Compound	Case	Method	Remark	Result
OH-terminated amorphous Ta2O5 (4.7 OH nm⁻²)	reaction [C2H3O2]* + MoO2Cl2 → Cl* + [C2H3O2]MoO2Cl* at a full inhibitor layer of acetic acid (bound by AcOH + OH* → C2H3O2* + H2O; 3.9 per nm²), less one molecule per cell,, 1.27 nm² surface unit cell, gas-phase pressure of 10 Pa	transition-state theory on optB88-vdW//r2SCAN+rVV10	not checked against measurements; one patch of a glass that a learned potential made; the slab has a lower form; with estimated vibrations	log10 of the rate constant from the adsorbed state in s⁻¹ at 400 °C 7.3
bare Mo(110) surface	reaction [CH2O]* + HfCl4 → Cl* + [CH2O]HfCl3* at a full inhibitor layer of trimethoxy(propyl)silane (bound by Si(nPr)(OMe)3 → SiC5H13O2* + CH2O* + ½ H2; 2.0 per nm²), 1.54 nm² surface unit cell, gas-phase pressure of 10 Pa	transition-state theory on rev-vdW-DF2//r2SCAN+rVV10	not checked against measurements; with estimated vibrations	log10 of the rate constant from the adsorbed state in s⁻¹ at 250 °C 3.3
NH2/H-terminated Si(100)-(2×1) (one of each per dimer, all NH2 on the same side of the dimer row)	reaction Si-H* + SiMe3(NMe2) → Si-NMe2* + SiHMe3 (SiMe3(NMe2) = (dimethylamino)trimethylsilane), 1.18 nm² surface unit cell, gas-phase pressure of 10 Pa	transition-state theory on HSE06-D3(BJ)//r2SCAN+rVV10	r2SCAN+rVV10 missed its lab check on sticking probabilities; a higher saddle may lie on the way; an unconfirmed saddle; from a constrained structure, not a true saddle; with estimated vibrations	log10 of the rate constant from the adsorbed state in s⁻¹ at 250 °C -4.5
amorphous HfO2 with 6.7 OH per nm²	reaction APTES → C9H22NO3Si* + H* (by N-H scission; APTES = (3-aminopropyl)triethoxysilane), 1.19 nm² cell, gas at 10 Pa	transition-state theory on optB88-vdW//r2SCAN+rVV10	r2SCAN+rVV10 missed its lab check on sticking probabilities; a higher saddle may lie on the way; an unconfirmed saddle; one patch of a glass that a learned potential made; with estimated vibrations	log10 of the rate constant from the adsorbed state in s⁻¹ at 250 °C -0.4
bare W(110)	reaction [C7H5O]* + Hf(NMe2)4 → NMe2* + [C7H5O]Hf(NMe2)3* (Hf(NMe2)4 = tetrakis(dimethylamido)hafnium) at a full inhibitor layer of benzaldehyde (bound by benzaldehyde → C7H5O* + ½ H2; 2.0 per nm²), 1.48 nm² cell, gas at 10 Pa	transition-state theory on rev-vdW-DF2//r2SCAN+rVV10	not checked against measurements; an unconfirmed saddle; with estimated vibrations	log10 of the rate constant from the adsorbed state in s⁻¹ at 250 °C 3.6
clean TiN(100) surface	reaction Ru(tmm)(CO)3 → C7H5O3Ru* + H* (by C-H scission, with the H going to the surface's N; Ru(tmm)(CO)3 = tricarbonyl(trimethylenemethane)ruthenium), 1.16 nm² surface unit cell, gas-phase pressure of 10 Pa	transition-state theory on rev-vdW-DF2//r2SCAN+rVV10	this method missed its lab check on sticking probabilities; with estimated vibrations	log10 of the rate constant from the adsorbed state in s⁻¹ at 250 °C -2.4
OH-terminated amorphous TiO2 (4.1 OH nm⁻²)	reaction O-[C4H12NSi]* + Ti(NMe2)4 → O-Ti(NMe2)3* + [C4H12NSi]NMe2* (Ti(NMe2)4 = tetrakis(dimethylamido)titanium) at a full inhibitor layer of bis(dimethylamino)dimethylsilane (bound by SiMe2(NMe2)2 + H* → SiC4H12N* + C2H7N; 2.0 per nm²), less one molecule per cell,, 1.46 nm² surface unit cell, gas-phase pressure of 10 Pa	transition-state theory on optB88-vdW//r2SCAN+rVV10	not checked against measurements; from a constrained structure, not a true saddle; one patch of a glass that a learned potential made; the true top may be higher; with estimated vibrations	log10 of the rate constant from the adsorbed state in s⁻¹ at 250 °C -5.6
amorphous SiO2 with 4.1 OH per nm²	reaction O-H* + Hf(MeCp)2Me2 → O-Hf(MeCp)Me2* + MeCpH (Hf(MeCp)2Me2 = dimethylbis(methylcyclopentadienyl)hafnium), 1.45 nm² cell, gas at 10 Pa	transition-state theory on HSE06-D3(BJ)//r2SCAN+rVV10	r2SCAN+rVV10 missed its lab check on sticking probabilities; one patch of a glass that a learned potential made; the saddle may be that of another motion; the slab has a lower form; with estimated vibrations	log10 of the rate constant from the adsorbed state in s⁻¹ at 250 °C -2.1
bare Cu(111) surface	reaction Hf(OtBu)4 → Hf(OtBu)3* + OtBu* (Hf(OtBu)4 = tetrakis(tert-butoxo)hafnium) at a full inhibitor layer of 3-hexyne (bound by hexyne → C6H9* + ½ H2; 2.7 per nm²), less one molecule per cell,, 1.48 nm² surface unit cell, gas-phase pressure of 10 Pa	transition-state theory on rev-vdW-DF2//r2SCAN+rVV10	not checked against measurements; the inhibitors move aside, over an unknown barrier; with estimated vibrations	log10 of the rate constant from the adsorbed state in s⁻¹ at 250 °C -8.9
bare Ru(0001) surface	reaction [C6H6N]* + Ru(PhEt)(Et-chd) → [C6H6N]Ru(PhEt)* + Et-chd (Ru(PhEt)(Et-chd) = (1-ethyl-1,4-cyclohexadiene)(ethylbenzene)ruthenium) at a full inhibitor layer of aniline (bound by aniline → C6H6N* + ½ H2; 1.9 per nm²), less one molecule per cell,, 1.57 nm² surface unit cell, gas-phase pressure of 10 Pa	transition-state theory on optB88-vdW//r2SCAN+rVV10	not checked against measurements; from a constrained structure, not a true saddle; with estimated vibrations	log10 of the rate constant from the adsorbed state in s⁻¹ at 250 °C -16.8
OH-terminated amorphous Al2O3 (7.2 OH nm⁻²)	reaction O-[C2H5]* + MoO2Cl2 → O-MoO2Cl* + [C2H5]Cl at a full inhibitor layer of iodoethane (bound by EtI + H* → C2H5* + HI; 4.5 per nm²), 1.11 nm² surface unit cell, gas-phase pressure of 10 Pa	transition-state theory on optB88-vdW//r2SCAN+rVV10	not checked against measurements; from a constrained structure, not a true saddle; one patch of a glass that a learned potential made; the slab has a lower form; with estimated vibrations	log10 of the rate constant from the adsorbed state in s⁻¹ at 400 °C 2.0
a-Si3N4 with an areal density of 4.3 per nm² for NH2 and 4.3 per nm² for NH	reaction [CH3O3S]* + Ru(EtCp)2 → EtCp* + [CH3O3S]Ru(EtCp) (Ru(EtCp)2 = bis(ethylcyclopentadienyl)ruthenium) at a full inhibitor layer of methanesulfonic acid (bound by MeSO3H + NH2* → CH3SO3* + NH3; 3.4 per nm²), 1.16 nm² surface unit cell, gas-phase pressure of 10 Pa	transition-state theory on ωB97M-V//r2SCAN+rVV10	not checked against measurements; from a constrained structure, not a true saddle; its edge-sharing tetrahedra may be unusually reactive; one patch of a glass that a learned potential made; the slab has a lower form; with estimated vibrations	log10 of the rate constant from the adsorbed state in s⁻¹ at 250 °C -43.5
bare TiSi2(001) in the C54 phase	reaction [C5H4N]* + Ru(tmm)(CO)3 → [C5H4N]Ru(tmm)(CO)2* + CO (Ru(tmm)(CO)3 = tricarbonyl(trimethylenemethane)ruthenium) at a full inhibitor layer of pyridine (bound by pyridine → C5H4N* + H*; 3.8 per nm²), 1.57 nm² surface unit cell, gas-phase pressure of 10 Pa	transition-state theory on rev-vdW-DF2//r2SCAN+rVV10	not checked against measurements; from a constrained structure, not a true saddle; the slab has a lower form; with estimated vibrations	log10 of the rate constant from the adsorbed state in s⁻¹ at 250 °C -28.2
a-Si2N2O with NH2, OH and NH surface densities of 1.7, 3.4 and 3.4 nm⁻²	reaction N-H* + PH3 → N-PH2* + H2, 1.18 nm² surface unit cell, gas-phase pressure of 10 Pa	transition-state theory on HSE06-D3(BJ)//r2SCAN+rVV10	r2SCAN+rVV10 missed its lab check on sticking probabilities; its edge-sharing tetrahedra may be unusually reactive; one patch of a glass that a learned potential made; the slab has a lower form	log10 of the rate constant from the adsorbed state in s⁻¹ at 250 °C -12.3
hydrogen-terminated 4H-SiC(0001) surface with one H bonded to each topmost Si	reaction Si-H* + Hf(NMe2)4 → Si-NMe2* + HfH(NMe2)3 (Hf(NMe2)4 = tetrakis(dimethylamido)hafnium), 0.98 nm² surface unit cell, gas-phase pressure of 10 Pa	transition-state theory on rev-vdW-DF2//r2SCAN+rVV10	this method missed its lab check on sticking probabilities; on the hexagonally stacked one of this polytype's two terraces; with estimated vibrations	log10 of the rate constant from the adsorbed state in s⁻¹ at 250 °C -9.8
amorphous MoO3 with an OH density of 4.1 nm⁻², as a model of native Mo oxide	reaction O-H* + MoO2Br2 → O-MoOBr2(OH)*, 1.46 nm² surface unit cell, gas-phase pressure of 10 Pa	transition-state theory on optB88-vdW//r2SCAN+rVV10	r2SCAN+rVV10 missed its lab check on sticking probabilities; an upper limit; from a constrained structure, not a true saddle; one patch of a glass that a learned potential made; with estimated vibrations	log10 of the rate constant from the adsorbed state in s⁻¹ at 250 °C 7.9
amorphous WO3 with 4.1 OH per nm² (a model of tungsten's native oxide)	reaction HfCpCl3 → Hf(C5H5)Cl2* + Cl* (HfCpCl3 = trichloro(cyclopentadienyl)hafnium), 1.46 nm² cell, gas at 10 Pa	transition-state theory on ωB97M-V//r2SCAN+rVV10	r2SCAN+rVV10 missed its lab check on sticking probabilities; one patch of a glass that a learned potential made; with estimated vibrations	log10 of the rate constant from the adsorbed state in s⁻¹ at 250 °C -1.2